First-principles data

NbSi4Ti (F222, No. 22) was studied in GGA-PBEsol, where its E_form equals -0.66 eV/atom.

Within PET-MAD-S 1.6 (machine-learned potential), F4MgZn (I4_1/amd, No. 141) is found to have an E_form of -3.09 eV/atom.